Calculated properties

Ge₆Re₆Sc (space group P6/mmm) by r2SCAN -> density of states within about 0.4 eV of the Fermi level 0.720 states/eV per atom
O₉SW₂ (space group Cmmm) by SCAN (remark: doubtful) -> density of states within about 0.4 eV of the Fermi level 0.123 states/eV per atom
AsCu₆S₈Sb (space group Pm) by LDA -> density of states within about 0.4 eV of the Fermi level 0.312 states/eV per atom
MnScSi (space group P6̄2m), ferromagnetically ordered by r2SCAN -> density of states within about 0.4 eV of the Fermi level 0.624 states/eV per atom, spin polarisation near the Fermi level -26.67 %, largest spin moment on one atom 3.096 μB
N₆NbTa₅ (space group P6̄), +2.4% strain along [112̄0], no Poisson relaxation by PBEsol -> density of states within about 0.4 eV of the Fermi level 0.115 states/eV per atom, energy relative to the unstrained cell 10.23 meV/atom, uniaxial stress, positive in tension 12.35 GPa
VNBr (space group P-3m1) by PBE+D3(BJ) -> density of states within about 0.4 eV of the Fermi level 0.695 states/eV per atom, spin polarisation near the Fermi level 26.23 %, largest spin moment on one atom 0.799 μB
PRu₂ (space group Pnma), (001) plane strained biaxially by +0.5% by PBE -> density of states within about 0.4 eV of the Fermi level 0.912 states/eV per atom
SbSe₂ (space group C2/c) by LDA (remark: doubtful: it relaxed to a cell whose proportions differ from the given one's by over 8%) -> density of states within about 0.4 eV of the Fermi level 0.290 states/eV per atom
AsIMo (space group Pnma) by optB88-vdW -> density of states within about 0.4 eV of the Fermi level 0.598 states/eV per atom
geversite (PtSb₂) by PBE -> density of states within about 0.4 eV of the Fermi level 0.201 states/eV per atom, shear modulus (Hill average) 56.82 GPa, Young's modulus (Hill average) 143.8 GPa, elastic constant C11 205.4 GPa, elastic constant C12 50.23 GPa, elastic constant C44 46.04 GPa; vs lab value: C11 = 260 GPa (pyrite, single crystal, 298 K, ultrasonic pulse-echo), C12 = 68 GPa (pyrite, single crystal, 298 K, ultrasonic pulse-echo), C44 = 59 GPa (pyrite, single crystal, 298 K, ultrasonic pulse-echo)
RuCo2NiSi8 (space group Pmmm), +2.4% shear strain between [010] and [100] by PBEsol -> density of states within about 0.4 eV of the Fermi level 0.340 states/eV per atom, energy relative to the unstrained cell 2.054 meV/atom, shear stress 2.126 GPa
Se (space group Pmma) by r2SCAN+D3(BJ) -> density of states within about 0.4 eV of the Fermi level 0.481 states/eV per atom